Computed values

1. homogeneous gas reaction in which SiH₂F₂ and AlH₃ swap ligands to yield SiH₃F and AlH₂F: CCSD(T)//ωB97X-D3(BJ) (remark: not checked against measurements) activation enthalpy at 298 K relative to the separated reactants on the singlet surface -7.1 kJ mol⁻¹
2. gas-phase reaction Ru(C2H5)(C5H5)(CO)2 + HBr → Ru(C₂H₅)Br(CO)₂ + C5H6: PBE0-D3(BJ)//ωB97X-D3(BJ) (remark: the same calculation in ωB97M-V missed its lab check on activation energies) activation enthalpy at 298 K relative to the separated reactants on the singlet surface 106.7 kJ mol⁻¹